First-principles data

Formula & Symmetry & System & Functional & Remark & Result \\
\hline
Ir & Fm-3m & Sn randomly substituted for Ir, 5.8 per 100 lattice sites & PBEsol & - & density 21.7 g cm⁻³; ΔV/V0 vs. the defect-free crystal with equal site count (uncertainty ≥ 0.5 percentage points) 2.1 % \\
gas-phase abstraction Ir(EtCp)(CO)2 + O → Ir(cyclo[C(CHCH3)CHCHCHCH])(CO)2 + OH & - & - & ωB97X-D3(BJ) & - & 298 K reaction entropy at 1 bar 38.4 J/(mol K); vibrational zero-point term in ΔrH -15.6 kJ mol⁻¹ \\
hydroxylated (0001) surface of hexagonal La₂O₃ with 10.0 OH groups per nm² & - & reaction O-Zr(NEtMe)3* + H2O → O-Zr(NEtMe)2(OH)* + HNEtMe (co-reactant's ligand exchange; following O-H* + Zr(NEtMe)4 → O-Zr(NEtMe)3* + HNEtMe; the grafted Zr is bonded to one O and one OH of the surface), 1.20 nm² cell & rev-vdW-DF2//r2SCAN+rVV10 & r2SCAN+rVV10 missed its lab check on barriers; a higher saddle may lie on the way; the barrier may be largely the molecule's release from another site; the saddle covers only a later part of the step & activation barrier from the adsorbed state 0.23 eV; ΔE‡ measured from the infinitely separated reactants -0.54 eV; overall barrier height, largest energy difference between any state and a later, higher one, counting desorption 1.08 eV \\
oxidative addition RhH(PF₃)₃(g) + NH₃(g) → RhH₂(NH₂)(PF₃)₃(g) & - & - & transition-state theory with Eckart tunneling on PBE0-D3(BJ)//ωB97X-D3(BJ) & the same calculation in ωB97M-V missed its lab check on rates; in ωB97M-V at 300 °C it's limited by the product's own Gibbs energy, so only an upper bound; a species has a lower, rearranged form; needs a change of spin, so may be far slower; may be far slower at low pressure; a path in another spin may be far faster; a species is a high-lying triplet, not what would really form & common logarithm of the limiting high-pressure second-order rate constant in cm³/(molecule·s) at 100 °C via the singlet pathway -47.4; common logarithm of the limiting high-pressure second-order rate constant in cm³/(molecule·s) at 200 °C via the singlet pathway -39.7; common logarithm of the limiting high-pressure second-order rate constant in cm³/(molecule·s) at 300 °C via the singlet pathway -34.6; common logarithm of the limiting high-pressure second-order rate constant in cm³/(molecule·s) at 400 °C via the singlet pathway -31.0 \\
diffusion of the interstitial B in bulk fluorite CoSi2 & - & - & RPBE & not checked against measurements; the defect's lowest form includes an antisite, and might come apart; a path might leave an antisite behind; some host atoms leave their sites in the lowest form & migration barrier Em 2.08 eV \\
SiC & P6₃mc & interstitial Si at the C core of the vacancy-type Frank partial dislocation, 4H polytype, Burgers vector 1/4[0001], line along ⟨11-20⟩, fault plane (0001), lowest core structure found, one defect per 12.3 Å of line & dielectric-dependent r2SCAN hybrid on r2SCAN geometries & the same calculation in r2SCAN missed its lab check in Si; may include the metastable core's own relaxation & binding energy to the dislocation (positive = attractive) for a mid-gap Fermi level, charge state +1 at the core and +2 in the bulk 7.60 eV \\
hexagonal BN & - & N–O defect pair (N_B–O_N), at the measured lattice, charge 0, spin 1/2, about Cs symmetry, nucleus: N with 1 N at 1.39 Å and 2 B at 1.44 to 1.48 Å, 1.39 Å from the atom with the most spin, mean of 2 alike & DD-PBE0 on HSE06 geometries & - & ¹⁴N isotropic hyperfine coupling constant -2.59 MHz; ¹⁴N anisotropic hyperfine constant b (A∥ = a + 2b) 3.39 MHz; CQ(¹⁴N) 3.66 MHz; ∫(ρ↑ − ρ↓) dV over the atom's Voronoi cell 0.058 electrons \\
monoclinic-phase HfO₂(001) capacitor with Ti₃AlC(001) electrodes & - & Hf atom (bonded to 1 H at 2.01 Å and 5 O at 2.04 to 2.37 Å; bonded to the added H; 2.9 Å into the monoclinic HfO2(001) from the electrode's outer plane) at H on O's site (1.6 Å into the monoclinic HfO2(001) from the electrode's outer plane) in a stack & r2SCAN & one small model of the interface; the stack's own moments are left out & Bader partial charge q of hafnium (ground state) 2.18 e; core-hole-induced increase in on-site electron occupation for bands within about 1 eV of EF 0.83 \\